Calculations on Al/Cu(111) (single adatom, 3% biaxial compression) with RPBE (remark: the same calculation in r2SCAN+rVV10 missed its lab check on metal adatoms) yield a ΔE_ads from the free atom (negative = exothermic) of -2.523 eV.

With r2SCAN+rVV10, we obtain for a single Zn atom adsorbed on W(110) (remark: this method missed its lab check on metal adatoms) a ΔE_ads from the free atom (negative = exothermic) of -1.996 eV.

With rev-vdW-DF2, we obtain for Re/1T-HfS2 monolayer (single adatom) (remark: the same calculation in r2SCAN+rVV10 missed its lab check on metal adatoms) a ΔE_ads from the free atom (negative = exothermic) of -4.279 eV.